formula & case & functional & remark & bond distance R(I–Ti) [Å] & I–Zr(surf) bond length [Å] & height above the topmost non-hydrogen atom of the adsorbate-free surface [Å] \\
\hline
clean monoclinic ZrO$_{2}$($\bar{1}$11) surface & I atom (in I3Ti; bonded to Ti, and to Zr of the surface) of reacted TiI4 (split into I3Ti (on O and Zr) and I (on Zr)), coverage 0.75 × 10¹⁴ cm⁻² & r²SCAN+rVV10 & other products may be lower & 2.76 & 3.10 & 1.7 \\